Computed values

| crystal | space group | case | theory | remark | result |
|---|---|---|---|---|---|
| Sb2SSeTe | - | sheet, two layers, turned 180°, Te over Sb | r²SCAN+D3(BJ) | doubtful | valence band maximum below the vacuum level 5.93 eV |
| MgHgO2 | P3m1 | - | DFT (r2SCAN) | - | formation energy from the elements -1.49 eV per atom |
| Fe4MnPtPd2 | Pmmm, orthorhombic | 2/2 SL | DFT (PBE) | doubtful: it includes the strain energy of another functional's geometry | formation energy from the elements 0.04 eV per atom |
| Fe4CoCuNi2 | P4/mmm, tetragonal | 1/1 SL | MACE-MPA-0 (machine-learned potential) | - | average volume per atom 11.6 Å^3/atom |